Computed values

Hf4SeS (P-6m2), Ti substituting for Hf (3-fold site), 1 in 16 / DFT-PBEsol / electronic density of states near the Fermi level (within about 0.4 eV): 0.492 states/eV per atom